Simulation summary

At the r2SCAN+rVV10 level, the band of the Si-O stretch of OH bonded to Si (mixed with the motion of the slab's own bonds; one mode per cell) at the reacting site after the step O-H* + SiMe3Cl → O-SiMe2Cl* + CH4 on amorphous SiO2 surface with 4.1 OH groups per nm² (1.5 nm² supercell) (remark: one small patch, and a learned potential made the glass; the product may have lower forms; less sure, as it couples to atoms that were held) shows a share of the named motion in the band of 75 %.